Calculated properties

formula, symmetry, case, functional, remark, formation energy [eV]
PtSnSe4, -, "neutral V_Sn in a sheet, supercell of 36 atoms at an in-plane biaxial strain of -2%, chemical potentials of the pure elements", DFT (LDA), doubtful: it includes the strain energy of another functional's geometry, 4.35
HgY, #221, "neutral Hg_i, in the yttrium-rich limit, using a cell of 32 atoms", DFT-r2SCAN, -, 3.77